* fluorite europium(II) fluoride: optB88-vdW elastic stiffness c33 117 GPa, elastic stiffness c44 28.9 GPa, elastic stiffness c66 28.9 GPa [measured: C44 = 29.9 GPa (fluorite, single crystal, 300 K, ultrasonic)]
* dimorphite (tetraarsenic trisulfide): vdW-DF3-opt2 elastic stiffness c33 17.2 GPa, elastic stiffness c44 8.8 GPa, elastic stiffness c66 7.9 GPa